monoclinic Zn₂Cd₂S₃Se [No. 3], neutral zinc monovacancy (next to 4 S), periodic cell with 32 atoms by r2SCAN+D3(BJ)-ATM → calculated widest DOS gap near the Fermi level E_F 1.904 eV, calculated energy gap between occupied and unoccupied states 0.000 eV
monoclinic Mo₄W₃Nb₄(110) surface [No. 12], d_slab = 8.9 Å by PET-OMAD-S (machine-learned potential) → surface energy σ 3.0 J/m2
Ba6Au3SbAs2 [Immm] by HSE06 → bulk modulus B 35 GPa
La3Pt4Zn4 [C2/m], neutral La-on-Pt antisite (next to 2 Zn), 33-atom cell, from the pure elements by HSE06 (remark: doubtful: it includes the strain energy of another functional's geometry) → formation energy E_f 3.6 eV
cubic Sc₇YN₈ [No. 225], neutral antisite yttrium on the scandium sublattice (site 1 of 2), periodic cell with 32 atoms by HISS → calculated widest DOS gap near the Fermi level E_F 1.425 eV, calculated energy gap between occupied and unoccupied states 1.425 eV
tetragonal GaCuTa₄ [No. 124], neutral interstitial oxygen, periodic cell with 24 atoms by PBEsol → density of states within about 0.4 eV of the Fermi energy 0.654 states/eV per atom
monoclinic PbSn₃Pd₈Y₂Mg₂ [No. 8] by r2SCAN → calculated electronic band gap 0.0 eV
Ca4Cu [Pm-3m], Li substituting for Cu, 1 in 8 by PBEsol → ΔE_sub 0.8 eV
D019 Ir₃W [No. 194], indium dopant on a tungsten site, substituted fraction x = 1/6 by r2SCAN+rVV10 → density of states within about 0.4 eV of the Fermi energy 0.426 states/eV per atom
monoclinic AlGa₅N₅P [No. 8], neutral antisite phosphorus on the nitrogen sublattice (site 5 of 5), 36-atom simulation cell, with respect to the elemental phases by r2SCAN+SOC (remark: doubtful: it includes the strain energy of another functional's geometry) → formation energy E_f 2.3 eV
trigonal Al₃Ga₃P₄As₂ [No. 156], neutral antisite arsenic on the aluminum sublattice (site 1 of 3), 48-atom simulation cell, with respect to the elemental phases by TM (remark: doubtful: it includes the strain energy of another functional's geometry) → formation energy E_f 2.4 eV
tetragonal In₃CuSr [No. 107], lanthanum dopant on a strontium site, substituted fraction x = 1/5 by BEEF-vdW → ΔE_sub -0.3 eV
tetragonal Mg₈Ca [No. 139], cadmium dopant on a magnesium site (next to 1 Ca and 11 Mg), substituted fraction x = 1/24 by PET-OMAD-S (machine-learned potential) → ΔE_sub -0.3 eV
monoclinic TiZrC(110) surface [No. 12], d_slab = 12.2 Å by vdW-DF-cx (remark: doubtful: it includes the strain energy of another functional's geometry) → surface energy σ 3.0 J/m2
CoAuSn4 [R-3m] by PBEsol → elastic stiffness coefficient c33 115.0 GPa, elastic stiffness coefficient c44 29.77 GPa, VRH Poisson's ratio 0.370, longitudinal wave velocity of the polycrystalline aggregate 3.663 km/s, speed of sound (shear waves, polycrystal) 1.663 km/s, Debye temperature (elastic) 199.8 K
In2TeSe [R-3m] by MACE-MPA-0 (machine-learned potential) → bulk modulus B 37 GPa